compound	symmetry	case	theory	remark	result
cubic Mo	Im-3m	free-standing 1.18 nm diameter [111] nanowire, 19-atom repeat unit	PBEsol on rescaled r²SCAN geometries	not checked against measurements	energy ΔE above the bulk crystalline phase (T = 0 K) 1.091 eV/atom; excess energy per unit nominal surface area at 0 K 3.34 J/m²
tetragonal Al<sub>2</sub>Cu	I4/mcm	free-standing 1 nm diameter [100] nanowire, wire stoichiometry Al<sub>22</sub>Cu<sub>11</sub>, 33 atoms in the 1D unit cell	RPBE on rescaled r²SCAN geometries	not checked against measurements; partly reconstructed from the ideal cut	energy ΔE above the bulk crystalline phase (T = 0 K) 0.425 eV/atom; excess energy per unit nominal surface area at 0 K 1.14 J/m²
cubic Ir	Fm-3m	free-standing 1.77 nm thick (110) film, 13-atomic-layer-thick film	PBEsol on rescaled r²SCAN geometries	not checked against measurements	energy ΔE above the bulk crystalline phase (T = 0 K) 0.332 eV/atom; excess energy per unit nominal surface area at 0 K 3.33 J/m²
CoAl	Pm-3m	free-standing 0.2 nm thick (110) film, 1 atomic layer	r²SCAN on rescaled PBEsol geometries	not checked against measurements	energy ΔE above the bulk crystalline phase (T = 0 K) 1.397 eV/atom; excess energy per unit nominal surface area at 0 K 1.99 J/m²
cubic CoSi	P2<sub>1</sub>3	free-standing 2.41 nm thick (100) film, 44 atomic layers thick, both Co/Si surface layers 0.87 Å above the subsurface Co/Si layer as cut	r²SCAN	not checked against measurements; magnetic here, unlike the bulk, perhaps spuriously	energy ΔE above the bulk crystalline phase (T = 0 K) 0.111 eV/atom; excess energy per unit nominal surface area at 0 K 2.04 J/m²
TiN	Fm-3m	free-standing 0.48 nm diameter [111] nanowire, 14 atoms per repeat, as Ti7N7	RPBE on rescaled r²SCAN geometries	not checked against measurements	energy ΔE above the bulk crystalline phase (T = 0 K) 1.216 eV/atom; excess energy per unit nominal surface area at 0 K 2.42 J/m²
hexagonal WC	P-6m2	free-standing 1.85 nm thick (0001) film, 13 atomic layers, symmetric W termination	PBEsol on rescaled r²SCAN geometries	not checked against measurements	excess energy with respect to bulk at 0 K with metallic tungsten as the reference for surplus atoms 0.254 eV/atom; surface energy per nominal area at 0 K (excess atoms referenced to W metal) 3.63 J/m²
Nb	Im-3m	free-standing 0.7 nm thick (110) film, 3 atomic layers	PBEsol on rescaled r²SCAN geometries	not checked against measurements	energy ΔE above the bulk crystalline phase (T = 0 K) 0.736 eV/atom; excess energy per unit nominal surface area at 0 K 2.32 J/m²
cubic CoSi<sub>2</sub>	Fm-3m	free-standing 1.04 nm diameter [100] nanowire, wire stoichiometry Co<sub>12</sub>Si<sub>24</sub>, 36 atoms in the 1D unit cell	PBEsol on rescaled r²SCAN geometries	not checked against measurements	energy ΔE above the bulk crystalline phase (T = 0 K) 0.671 eV/atom; excess energy per unit nominal surface area at 0 K 2.23 J/m²
orthorhombic PtSi	Pnma	free-standing 0.62 nm diameter [001] nanowire, wire stoichiometry Pt<sub>6</sub>Si<sub>6</sub>, 12 atoms in the 1D unit cell	RPBE on rescaled r²SCAN geometries	not checked against measurements; partly reconstructed from the ideal cut	energy ΔE above the bulk crystalline phase (T = 0 K) 0.799 eV/atom; excess energy per unit nominal surface area at 0 K 1.29 J/m²
RhSi	Pnma	free-standing 0.31 nm thick (010) film, 2 atomic layers	RPBE on rescaled r²SCAN geometries	not checked against measurements	energy ΔE above the bulk crystalline phase (T = 0 K) 0.733 eV/atom; excess energy per unit nominal surface area at 0 K 1.30 J/m²
cubic Pt	Fm-3m	free-standing 4.07 nm thick (111) film, 18-atomic-layer-thick film	PBEsol	not checked against measurements	energy ΔE above the bulk crystalline phase (T = 0 K) 0.084 eV/atom; excess energy per unit nominal surface area at 0 K 1.83 J/m²
RuSi	Pm-3m	free-standing 1.9 nm thick (100) film, 13 atomic layers, both faces Si-terminated	PBEsol on rescaled r²SCAN geometries	not checked against measurements	energy ΔE above the bulk crystal at T = 0 K with diamond-phase Si as the reservoir for atoms in excess of stoichiometry 0.178 eV/atom; surface energy per nominal area at 0 K (excess atoms referenced to diamond-cubic Si) 2.19 J/m²
NiAl	Pm-3m	free-standing 2.23 nm thick (110) film, 11 atomic layers	RPBE on rescaled r²SCAN geometries	not checked against measurements	energy ΔE above the bulk crystalline phase (T = 0 K) 0.098 eV/atom; excess energy per unit nominal surface area at 0 K 1.44 J/m²
NbAs	I41md	free-standing 0.96 nm diameter [110] nanowire, 20 atoms per repeat, as Nb10As10	RPBE on rescaled r²SCAN geometries	not checked against measurements; partly reconstructed from the ideal cut	energy ΔE above the bulk crystalline phase (T = 0 K) 0.697 eV/atom; excess energy per unit nominal surface area at 0 K 1.49 J/m²
MoSi2	I4/mmm	free-standing 1.26 nm diameter [110] nanowire, 42 atoms per repeat, as Mo14Si28	RPBE on rescaled r²SCAN geometries	not checked against measurements	energy ΔE above the bulk crystalline phase (T = 0 K) 0.576 eV/atom; excess energy per unit nominal surface area at 0 K 2.13 J/m²